Within r2SCAN+rVV10, In2HfI2Cl4 (space group C2/m) is found to have a mean Bader basin volume (In) of 31.5 Å³, a mean Bader basin volume (Hf) of 12.2 Å³, a mean Bader basin volume (I) of 46.3 Å³ and a mean Bader basin volume (Cl) of 29.9 Å³.

Within r2SCAN meta-GGA, La2Pt3AuGa4 (space group P-4m2) is found to have a permittivity at 633 nm (ε1) of -7.8 and a permittivity at 633 nm (ε2) of 13.

La2NiO4 (space group P4_2/ncm) was studied in r2SCAN+U, where its mean Bader charge (La) equals 2.10 e, its mean Bader charge (Ni) equals 1.26 e and its mean Bader charge (O) equals -1.36 e.

SrLaPdPt (space group Amm2) was studied in r2SCAN meta-GGA, where its field gradient Vzz (Sr) equals -1.49 ×10²¹ V/m², its field gradient's asymmetry (Sr) equals 0.89, its quadrupole coupling size (Sr) equals 11.0 MHz, its highest NQR line (Sr) equals 1.70 MHz, its field gradient Vzz (La) equals 5.99 ×10²¹ V/m² and its field gradient's asymmetry (La) equals 0.39.